{"compound": "MoTiS2Te2", "space_group": "No. 156", "system": "neutral Ti on the Mo site, 24-atom host supercell, chemical potentials taken from the elemental phases", "method": "rev-vdW-DF2", "energy of formation [eV]": -1.0}
{"compound": "Pd6GeSi2", "space_group": "No. 143", "system": "neutral Ge on the Si site (site 2 of 2), 27-atom host supercell, chemical potentials taken from the elemental phases", "method": "AM05", "remark": "doubtful: it includes the strain energy of another functional's geometry", "energy of formation [eV]": 0.6}
{"compound": "AlGa4YN6", "space_group": "No. 8", "system": "neutral Al self-interstitial, 36-atom host supercell, chemical potentials taken from the elemental phases", "method": "GGA-PBE", "energy of formation [eV]": 6.1}
{"compound": "ZnLi2OSe", "space_group": "No. 123", "system": "neutral Se on the Zn site, 40-atom host supercell, chemical potentials taken from the elemental phases", "method": "r²SCAN", "energy of formation [eV]": 3.4}
{"compound": "WMoSe4", "space_group": "P-6m2", "system": "neutral Mo vacancy, 24-atom cell, from the pure elements", "method": "MACE-MPA-0 (machine-learned potential)", "remark": "doubtful: it includes the strain energy of another functional's geometry", "energy of formation [eV]": 3.9}
{"compound": "Pt3NiSi4", "space_group": "Pm", "system": "neutral Pt vacancy (site 3 of 3), 32-atom cell, from the pure elements", "method": "GGA-PBE", "remark": "doubtful: it includes the strain energy of another functional's geometry", "energy of formation [eV]": 1.4}
{"compound": "Sn4Ge2HfSiO16", "space_group": "No. 69", "system": "neutral vacant Sn site (site 1 of 2), 24-atom host supercell, chemical potentials taken from the elemental phases", "method": "PET-OMat-S+D3(BJ) (machine-learned potential)", "energy of formation [eV]": 11.1}
{"compound": "WSeS", "space_group": "No. 12", "system": "neutral Se self-interstitial, 24-atom host supercell, chemical potentials taken from the elemental phases", "method": "LDA", "remark": "doubtful: it includes the strain energy of another functional's geometry", "energy of formation [eV]": 3.0}
{"compound": "PdNa2C2", "space_group": "No. 164", "system": "neutral Na self-interstitial, 30-atom host supercell, chemical potentials taken from the elemental phases", "method": "r²SCAN", "remark": "doubtful", "energy of formation [eV]": 0.0}
{"compound": "Al3YO6", "space_group": "No. 146", "system": "neutral vacant Y site, 40-atom host supercell, chemical potentials taken from the elemental phases", "method": "revTPSS", "remark": "doubtful: it includes the strain energy of another functional's geometry", "energy of formation [eV]": 12.3}
{"compound": "Au", "space_group": "No. 225", "system": "neutral lattice vacancy, 27-atom host supercell, chemical potentials taken from the elemental phases", "method": "MACE-MPA-0 (machine-learned potential)", "energy of formation [eV]": 0.5, "lab value": "Au (Fm-3m): vacancy formation energy 0.98 eV (extrapolated to zero specimen radius, quenching)"}
{"compound": "AlGaP2", "space_group": "No. 156", "system": "neutral vacant Al site, 36-atom host supercell, chemical potentials taken from the elemental phases", "method": "PBE+D3(BJ)", "remark": "doubtful: it includes the strain energy of another functional's geometry", "energy of formation [eV]": 5.0}
{"compound": "Si2GeSn", "space_group": "No. 160", "system": "neutral vacant Sn site, 52-atom host supercell, chemical potentials taken from the elemental phases", "method": "LDA", "remark": "doubtful: it includes the strain energy of another functional's geometry", "energy of formation [eV]": 2.7}
{"compound": "Fe3N", "space_group": "P6322", "system": "neutral N interstitial, 24-atom cell, Fe-rich", "method": "GGA-PBE", "energy of formation [eV]": 0.5}
{"compound": "La2O2S", "space_group": "No. 12", "system": "neutral vacant O site, in-plane strain: +1.2% biaxial, plane: (10-10), cell size: 30 atoms, μi = μi(pure element)", "method": "GGA-PBEsol", "energy of formation [eV]": 6.3}
{"compound": "Mo2TiHfSi4", "space_group": "No. 12", "system": "neutral B at an interstitial site, 32-atom host supercell, chemical potentials taken from the elemental phases", "method": "PET-MAD-S 1.6 (machine-learned potential)", "energy of formation [eV]": -0.3}
{"compound": "Ta3CaSr2O9", "space_group": "No. 123", "system": "neutral Ca on the Sr site, 30-atom host supercell, chemical potentials taken from the elemental phases", "method": "GGA-PBEsol", "energy of formation [eV]": 0.5}
{"compound": "Zr2HfN3", "space_group": "No. 164", "system": "neutral vacant Hf site, 24-atom host supercell, chemical potentials taken from the elemental phases", "method": "PET-MAD-S 1.6 (machine-learned potential)", "energy of formation [eV]": 2.5}
{"compound": "Al2SrSi2", "space_group": "No. 164", "system": "neutral Al on the Si site, 30-atom host supercell, chemical potentials taken from the elemental phases", "method": "GGA-PBE", "energy of formation [eV]": 1.2}
{"compound": "SnSSe", "system": "neutral vacant Se site in a sheet, 36-atom host supercell, chemical potentials taken from the elemental phases", "method": "GGA-PBEsol", "remark": "doubtful: it includes the strain energy of another functional's geometry", "energy of formation [eV]": 1.6}
{"compound": "willemite-II Si3N4", "system": "neutral vacant Si site, in the silicon-rich limit, using a cell of 28 atoms", "method": "SCAN", "remark": "doubtful: it includes the strain energy of another functional's geometry", "energy of formation [eV]": 10.2}
{"compound": "AlScCS", "space_group": "No. 25", "system": "neutral vacant Sc site, 32-atom host supercell, chemical potentials taken from the elemental phases", "method": "LDA", "remark": "doubtful: it includes the strain energy of another functional's geometry", "energy of formation [eV]": 6.4}
{"compound": "TiScH4", "space_group": "No. 166", "system": "neutral vacant Ti site, 24-atom host supercell, chemical potentials taken from the elemental phases", "method": "LDA", "remark": "doubtful: it includes the strain energy of another functional's geometry", "energy of formation [eV]": 3.3}
{"compound": "Ru3ThB2", "space_group": "No. 191", "system": "neutral vacant Ru site, 36-atom host supercell, chemical potentials taken from the elemental phases", "method": "r2SCAN+D3(BJ)-ATM", "remark": "doubtful: it includes the strain energy of another functional's geometry", "energy of formation [eV]": 2.5}